Simulation summary

[DFT-r2SCAN] CaPt₂AuB (space group I4mm): formation enthalpy = -0.70 eV per atom
[r²SCAN+rVV10] MnGe₃Te₄ (space group R3m): formation enthalpy = -0.15 eV per atom
[PBE0] Ba₄Ca₂Si₆O₁₂(CN₂)₃N₂ (space group P1̄): formation enthalpy = -2.12 eV per atom
[DFT-r2SCAN] SiC₃ (space group P6₃mc): formation enthalpy = 0.56 eV per atom
[DFT-r2SCAN] Rb₄K₄Pt (space group I4/m): formation enthalpy = 0.04 eV per atom
[DFT-r2SCAN] GdAsO (space group Amm2): formation enthalpy = -2.48 eV per atom
[DFT-r2SCAN] KFe₂P₂ (space group I4/mmm): formation enthalpy = -0.50 eV per atom
[DFT-r2SCAN] Li₂BaMo₂O₈ (space group C2/c): formation enthalpy = -2.49 eV per atom